Calculated properties

Formula  Symmetry  System  Functional  net magnetic moment μ [μ_B/atom]
CrRhAs  P-62m, #189  120° spin configuration  LDA  0.00